Calculated properties

DFT (PBEsol) run on MoRh2 [Immm] (remark: without LO-TO splitting) finished: highest optical phonon frequency at Γ = 214 cm^-1
optB88-vdW run on Ba2HFBr2 [P-4m2] (remark: without LO-TO splitting) finished: highest optical phonon frequency at Γ = 830 cm^-1
DFT (r2SCAN) run on CdSnZn2Te4 [C2/m], biaxial ε_∥ = +3%, (010) plane (remark: without LO-TO splitting) finished: highest optical phonon frequency at Γ = 138 cm^-1
PET-OMat-S (machine-learned potential) run on AgCdAlSe3 [Cm] (remark: without LO-TO splitting) finished: highest optical phonon frequency at Γ = 366 cm^-1
hybrid DFT (HSE06) run on scandium monogermanide [Cmcm], biaxial ε_∥ = +0.8%, (001) plane (remark: without LO-TO splitting) finished: highest optical phonon frequency at Γ = 268 cm^-1
DFT (PBEsol) run on Co2SiGe2 [P-3m1] (remark: without LO-TO splitting) finished: highest optical phonon frequency at Γ = 334 cm^-1
MACE-MPA-0 (machine-learned potential) run on KSc2NbO6 [R3] (remark: without LO-TO splitting) finished: highest optical phonon frequency at Γ = 662 cm^-1
Stillinger-Weber (force field) run on ordered Cd0.5Zn0.5Se0.5Te0.5 [R3m] (remark: without LO-TO splitting) finished: highest optical phonon frequency at Γ = 301 cm^-1
HSE12s run on PtGe2 [Fm-3m] (remark: without LO-TO splitting) finished: highest optical phonon frequency at Γ = 178 cm^-1
WC run on Cs3Br2I [P-3m1] (remark: without LO-TO splitting) finished: highest optical phonon frequency at Γ = 89 cm^-1
DFT (PBEsol) run on In2Ga2AlSb5 [I-4m2] (remark: without LO-TO splitting) finished: highest optical phonon frequency at Γ = 314 cm^-1
DFT (r2SCAN) run on Ru2CoAl3 [P4/mmm] (remark: without LO-TO splitting) finished: highest optical phonon frequency at Γ = 392 cm^-1
DFT (r2SCAN) run on Si3GeSn2 [I-4m2], biaxial ε_∥ = +3%, (001) plane (remark: without LO-TO splitting) finished: highest optical phonon frequency at Γ = 356 cm^-1
DFT (PBEsol) run on HfRuCuSi2 [I-4m2], biaxial ε_∥ = +0.75%, (001) plane (remark: without LO-TO splitting) finished: highest optical phonon frequency at Γ = 536 cm^-1
MACE-MPA-0 (machine-learned potential) run on Ti2CuAl3 [R-3m], +0.75% biaxial strain in the (11-20) plane (remark: without LO-TO splitting) finished: highest optical phonon frequency at Γ = 456 cm^-1
DFT (PBEsol) run on SrZn2SnSi [I4mm] (remark: without LO-TO splitting) finished: highest optical phonon frequency at Γ = 314 cm^-1
DFT (r2SCAN) run on CdMg2SeTe2 [C222], constrained to the CdMg2STe2 lattice (remark: without LO-TO splitting) finished: highest optical phonon frequency at Γ = 314 cm^-1
hybrid DFT (HSE06) run on YIrNiP2 [I-4m2] (remark: without LO-TO splitting) finished: highest optical phonon frequency at Γ = 414 cm^-1
DFT (PBEsol) run on TeO3 [R-3c] (remark: without LO-TO splitting) finished: highest optical phonon frequency at Γ = 797 cm^-1
rev-vdW-DF2 run on 1T-tantalum diselenide, uniaxial [11-20] strain of +0.8% (remark: without LO-TO splitting) finished: highest optical phonon frequency at Γ = 258 cm^-1
DFT (r2SCAN) run on CsI2 [C2/m], +4.5% [010]/[100] shear strain (remark: without LO-TO splitting) finished: highest optical phonon frequency at Γ = 155 cm^-1
MACE-MPA-0 (machine-learned potential) run on ordered CuSn0.5Ge0.5P2 [I-4] (remark: without LO-TO splitting) finished: highest optical phonon frequency at Γ = 282 cm^-1
optPBE-vdW run on CaAu2Si2 [I4/mmm] (remark: without LO-TO splitting) finished: highest optical phonon frequency at Γ = 428 cm^-1
hybrid DFT (HSE06) run on sodium tetrafluoroaurate [I4/mcm] (remark: without LO-TO splitting) finished: highest optical phonon frequency at Γ = 596 cm^-1